{"compound": "C_Si associated with H near the interface of SiO2 on 4H-SiC(11-20)", "system": "6.8 Å deep in the 4H-SiC, measured from interface 1", "method": "HISS", "remark": "one site in one model; the same calculation in HSE06 missed its lab check", "E(+1/0) − EV in terms of the 4H-SiC valence band edge [eV]": 1.66, "E(0/-1) − EV in terms of the 4H-SiC valence band edge [eV]": 3.05}